Computed values

We ran TPSS on PbGe (lead germanide) (F-43m, #216) (in the unit cell of SnGe) and found that its density of states N(E) averaged over approximately E_F ± 0.2 eV is 0.133 states/eV per atom.